Computed values

crystal & symmetry & system & functional & electron band mass [m0] \\
\hline
Ca3GeO5 & P-43m & -1.5% isotropic strain within the (001) plane & LDA & 0.43 \\
ScCl3 & P21/c & at 8 GPa & TM & 2.16 \\
BeAg2GeTe3S & P1 & - & PBEsol & 0.26 \\
CCl2F2 & Fdd2 & at 2 GPa & r2SCAN+D3(BJ) & 2.22 \\
Ca6HfS8 & Fm-3m & under uniaxial strain of -3% in the [111] direction & PBEsol & 0.51 \\
Sr2AgAuO4 & C2/m & - & HSE06 & 1.02 \\
potassium hexafluorophosphate (KPF6) & R-3 & - & r²SCAN & 0.61 \\
CaMnTeSO8 & P3m1 & same cell size and shape as CaMgTeSO8 & r²SCAN & 0.53 \\